DFT results

We ran transition-state theory on optB88-vdW//r²SCAN+rVV10 on the reaction MoO2Cl2 → MoO2Cl2* (between the inhibitors) at a full inhibitor layer of CF3C2H4SH (bound by CF3C2H4SH → C3H4SF3* + ½ H2; 5.9 per nm²), less one molecule per cell, on bare Mo(110) (1.54 nm² cell, gas at 10 Pa) (remark: not checked against measurements; from a constrained structure, not a true saddle; the reference layer relaxed to a lower form; the top may be a constrained point on the way into the layer; with estimated vibrations) and found that its log10 of the site-normalised net rate (s⁻¹) at 250 °C, parallel reactions not considered is -2.9, its log10 of the site-normalised net rate (s⁻¹) at 400 °C, parallel reactions not considered is -2.4 and its log10 of the site-normalised net rate (s⁻¹) at 550 °C, parallel reactions not considered is -2.0.
We ran rev-vdW-DF2//r²SCAN+rVV10 on the reaction Hf(NMe2)4 → Hf(NMe2)3* + NMe2* (Hf(NMe2)4 = tetrakis(dimethylamido)hafnium) at a full inhibitor layer of butyltrihydroxysilane (bound by Si(nBu)(OH)3 → SiC4H11O3* + ½ H2; 5.4 per nm²) on bare W(110) (1.48 nm² cell) (remark: not checked against measurements; a surface atom is drawn up, over an unknown barrier; from a constrained structure, not a true saddle; its electronic state is in doubt) and found that its ΔE‡ relative to the separated reactants is 12.76 eV, its activation energy from the adsorbed state is 13.25 eV and its increase in TS energy caused by the inhibitor, relative to the uninhibited surface, each at its best site is 15.76 eV.
When the reaction [C4H10O3Si]H* + HfCl4 → [C4H10O3Si]HfCl3* + HCl at a full inhibitor layer of butyltrihydroxysilane (bound by Si(nBu)(OH)3 + OH* → SiC4H11O3* + H2O; 4.2 per nm²) on amorphous HfO2 surface with an OH density of 6.7 nm⁻² (1.19 nm² cell, gas at 10 Pa) is calculated with transition-state theory on r²SCAN+rVV10 (remark: not checked against measurements; from a constrained structure, not a true saddle; one patch of a glass that a learned potential made; the products lie above the transition state; the reference layer relaxed to a lower form; with estimated vibrations), the lg(A/s⁻¹) for the forward reaction of the adsorbed reactant, T = 250 °C is 11.4, the log10 of the forward rate constant from the adsorbed state (s⁻¹) at 250 °C is 6.4 and the log10 of the reactive uptake coefficient at 250 °C is -5.9.
We ran transition-state theory on rev-vdW-DF2//r²SCAN+rVV10 on the reaction Ru(tmm)(CO)3 → C7H5O3Ru* + H* (by C-H scission; Ru(tmm)(CO)3 = tricarbonyl(trimethylenemethane)ruthenium) on clean NiAl(110) surface (0.92 nm² cell, gas at 10 Pa) (remark: this method missed its lab check on sticking probabilities; a higher saddle may lie on the way; the adsorbed molecule has a nearly broken bond; with estimated vibrations) and found that its k_B T² d ln k/dT for the reaction from the adsorbed state at 250 °C is 0.70 eV and its log10 of the forward rate constant from the adsorbed state (s⁻¹) at 250 °C is 6.7.
When the reaction Ru(EtCp)(dmpd) → RuC14H20* (in which its Ru-C bond parts; Ru(EtCp)(dmpd) = (2,4-dimethylpentadienyl)(ethylcyclopentadienyl)ruthenium) on amorphous MoO3 with 4.1 OH/nm² (model of the native oxide on Mo) (1.46 nm² cell) is calculated with optB88-vdW//r²SCAN+rVV10 (remark: not checked against measurements; one patch of a glass that a learned potential made; the path was followed in a higher electronic state), the reaction energy with the products still adsorbed, referenced to the separated reactants is -1.90 eV.
When Mo(CO)6 adsorbed on a full inhibitor layer of benzaldehyde (bound by benzaldehyde → benzaldehyde*; 2.2 per nm²) on bare TiN(100) (1.78 nm² cell) is calculated with r²SCAN+rVV10 (remark: not checked against measurements; its electronic state is in doubt), the molecular adsorption energy, E(surface + molecule) − E(surface) − E(molecule) is -0.77 eV.
When bis(cyclopentadienyl)dimethylhafnium adsorbed on a full inhibitor layer of butanal (bound by butanal → C4H7O* + ½ H2; 3.8 per nm²), less one molecule per cell, on clean Ru(0001) (1.57 nm² cell) is calculated with transition-state theory on optB88-vdW//r²SCAN+rVV10 (remark: not checked against measurements; the inhibitors move aside, over an unknown barrier; with estimated vibrations), the Arrhenius activation energy E_a,des for desorption of the intact molecule, T = 250 °C is 0.96 eV, the base-10 logarithm of the rate constant for desorption of the intact molecule in s⁻¹ at 150 °C is 6.4, the base-10 logarithm of the rate constant for desorption of the intact molecule in s⁻¹ at 250 °C is 8.6 and the base-10 logarithm of the rate constant for desorption of the intact molecule in s⁻¹ at 350 °C is 10.0.
When the reaction HfCl4 → HfCl3* + Cl* at a full inhibitor layer of CF3C2H4SH (bound by CF3C2H4SH → C3H4SF3* + ½ H2; 6.1 per nm²), less one molecule per cell, on clean Cu(111) (1.48 nm² cell) is calculated with r²SCAN+rVV10 (remark: not checked against measurements; the inhibitors move aside, over an unknown barrier; the reference layer relaxed to a lower form), the reaction energy with the products still adsorbed, referenced to the separated reactants is 0.88 eV.
When the reaction O-[C3H9Si]* + Y(MeCp)3 → O-Y(MeCp)2* + [C3H9Si]MeCp (Y(MeCp)3 = tris(methylcyclopentadienyl)yttrium) at a full inhibitor layer of (dimethylamino)trimethylsilane (bound by SiMe3(NMe2) + H* → SiC3H9* + C2H7N; 2.8 per nm²), less one molecule per cell, on amorphous SiO2 with 4.1 OH per nm² (1.45 nm² cell, gas at 10 Pa) is calculated with transition-state theory on optB88-vdW//r²SCAN+rVV10 (remark: not checked against measurements; a higher saddle may lie on the way; from a constrained structure, not a true saddle; one patch of a glass that a learned potential made; the slab has a lower form; with estimated vibrations), the log10 of the site-normalised net rate (s⁻¹) at 150 °C, parallel reactions not considered is -29.2, the log10 of the site-normalised net rate (s⁻¹) at 250 °C, parallel reactions not considered is -24.1 and the log10 of the site-normalised net rate (s⁻¹) at 350 °C, parallel reactions not considered is -20.7.
We ran transition-state theory on optB88-vdW//r²SCAN+rVV10 on the reaction Si3H8 → SiH(SiH3)2* + H* on Si0.5Ge0.5(100)-(2×1), with one Cl on each dimer atom (1.22 nm² cell, gas at 10 Pa) (remark: r2SCAN+rVV10 missed its lab check on sticking probabilities; one random arrangement of the alloy; with estimated vibrations) and found that its log10 of the forward rate constant from the adsorbed state (s⁻¹) at 250 °C is -4.0.
When the reaction Hf(OiPr)4 → Hf(OiPr)3* + OiPr* (Hf(OiPr)4 = tetraisopropoxohafnium) on bare Pt(111) (1.67 nm² cell) is calculated with optB88-vdW//r²SCAN+rVV10 (remark: not checked against measurements; its electronic state is in doubt), the reaction energy with the products still adsorbed, referenced to the separated reactants is -1.85 eV.
We ran transition-state theory on rev-vdW-DF2//r²SCAN+rVV10 on the reaction GeCl4 → GeCl3* + Cl* (opening one of the surface's Si-Si bonds) on H-terminated Si(110) (one H per top-layer Si atom) (1.25 nm² cell, gas at 10 Pa) (remark: this method missed its lab check on sticking probabilities; a lower path may exist; a structure isn't fully relaxed; with estimated vibrations) and found that its log10 of the forward rate constant from the adsorbed state (s⁻¹) at 250 °C is -13.7.
When the reaction O-H* + Ru(EtCp)2 → O-Ru(EtCp)* + EtCpH (Ru(EtCp)2 = bis(ethylcyclopentadienyl)ruthenium) at a full inhibitor layer of 3-hexyne (bound by hexyne + H* → C6H11*; 2.7 per nm²), less one molecule per cell, on amorphous WO3 with 4.1 OH/nm² (model of the native oxide on W) (1.46 nm² cell, gas at 10 Pa) is calculated with transition-state theory on HSE06-D3(BJ)//r²SCAN+rVV10 (remark: not checked against measurements; from a constrained structure, not a true saddle; one patch of a glass that a learned potential made; the separated products may be too high; with estimated vibrations), the log10 of the site-normalised net rate (s⁻¹) at 150 °C, parallel reactions not considered is -17.1, the log10 of the site-normalised net rate (s⁻¹) at 250 °C, parallel reactions not considered is -14.2 and the log10 of the site-normalised net rate (s⁻¹) at 350 °C, parallel reactions not considered is -12.1.
When pentakis(dimethylamido)tantalum adsorbed on a full inhibitor layer of aniline (bound by aniline → C6H6N* + ½ H2; 3.9 per nm²) on distorted cubic TaN(100), bare (1.54 nm² cell, gas at 10 Pa) is calculated with transition-state theory on optB88-vdW//r²SCAN+rVV10 (remark: not checked against measurements; its electronic state is in doubt; the ideal slab's distortion is peculiar to this cell; with estimated vibrations), the log10 of the equilibrium fractional coverage by the intact molecule at 250 °C, ignoring reactions is -7.8.
We ran transition-state theory on r²SCAN+rVV10 on the reaction Mo(CO)6 → Mo(CO)5* + CO at a full inhibitor layer of trimethoxy(phenyl)silane (bound by SiPh(OMe)3 + H* → SiC8H11O2* + CH4O; 1.8 per nm²) on amorphous Al2O3 with 7.2 OH per nm² (1.11 nm² cell, gas at 10 Pa) (remark: not checked against measurements; one patch of a glass that a learned potential made; the slab has a lower form; with estimated vibrations) and found that its lg(A/s⁻¹) for the forward reaction of the adsorbed reactant, T = 250 °C is 12.9 and its log10 of the forward rate constant from the adsorbed state (s⁻¹) at 250 °C is -4.5.
When the reaction C4H9S* → C4H9* + S* at a full inhibitor layer of butanethiol (bound by BuSH → C4H9S* + H*; 3.6 per nm²) on bare Si-Co-Si-terminated CoSi2(111) surface (1.10 nm² cell) is calculated with transition-state theory on optB88-vdW//r²SCAN+rVV10 (remark: r2SCAN+rVV10 missed its lab check on layers' densities and losses; with estimated vibrations), the Arrhenius activation energy E_a,f of the forward step, T = 250 °C is 1.31 eV and the log10 of the forward rate coefficient in s⁻¹ at 250 °C is 1.0.